Crystal & Symmetry & Functional & Remark & Formation energy per atom [eV per atom] \\
\hline
Mo1 Pd9 Ta2 & P4/mmm & r²SCAN & - & -0.24 \\
C1 N4 Ti5 & R$\bar{3}$m & MACE-MPA-0 (machine-learned potential) & - & -1.62 \\
Ga1 Ir1 Mg1 Ni1 & F$\bar{4}$3m & r²SCAN & - & -0.44 \\
Fe2 Ni3 O8 V1 & R$\bar{3}$m & PBE+U & - & -1.69 \\
Ge4 Pb5 Si7 & Pm & r²SCAN & - & 0.27 \\
Ga1 Mn1 V1 & I4mm & MACE-MPA-0 (machine-learned potential) & - & -0.25 \\
Au2AgCu2In2 & C2/m & BEEF-vdW & doubtful: it includes the strain energy of another functional's geometry & -0.01 \\
Ag2 In2 Sn3 & I4/mmm & PBEsol & - & 0.01 \\